Computed values

Within LAK on r2SCAN geometries, an O vacancy (charge +1; the missing O was bonded to 3 In and 1 Zn; nearest metals In at 2.1 Å, Zn at 2.2 Å, In at 2.6 Å, In at 3.1 Å and In at 3.3 Å) in amorphous InGaZnO4 (cooled at 3 K/ps) (remark: not checked against measurements; a learned potential made the glass; it may ionize in a larger cell; this form is never the stable one in HSE06) is found to have a root-mean-square width of the entire electron spin resonance spectrum arising from indium, gallium and hydrogen hyperfine interactions of 280.5 mT, a standard deviation of the full EPR spectrum due to In, Ga and H hyperfine splittings excluding the largest-contributing nucleus of 64.1 mT and an unpaired-spin participation ratio relative to the cell size (about 170 atoms) of 0.099.